| formula | case | theory | remark | result |
|---|---|---|---|---|
| O vacancy with added NH near the interface of amorphous Al2O3 on amorphous SiO2 | in the amorphous Al2O3, 1.2 Å away from interface 1 | r2SCAN | one site in one model; not checked against measurements | NH-radical binding energy (bound if >0), q = 0 before and after binding 6.95 eV; binding energy relative to an isolated NH radical (positive if bound) with the Fermi level at the conduction band minimum of amorphous Al2O3 6.95 eV |
| O vacancy with added NH near the interface of amorphous HfO2 on amorphous SiO2 | in the amorphous HfO2, 1.2 Å away from interface 1 | HISS | one site in one model; a nearby site is lower; a lower state of another sort isn't counted; a lower structure may be missing; the passivant doesn't stay bonded at the defect; includes a wider rearrangement of the stack; not checked against measurements | NH-radical binding energy (bound if >0), q = +2 before and after binding 2.80 eV |
| O vacancy with added NH near the interface of Al2O3 on GaN(0001) | amorphous Al2O3 on GaN(0001) (Ga face), interface no. 1, 0.8 Å from the interface into the Al2O3 | HSE06 | one site in one model; not checked against measurements | NH-radical binding energy (bound if >0), q = +1 before and after binding 4.01 eV; NH-radical binding energy (bound if >0), q = 0 before and after binding 6.10 eV; binding energy (positive if bound) relative to a free NH radical, Fermi level at the CBM of GaN 6.10 eV |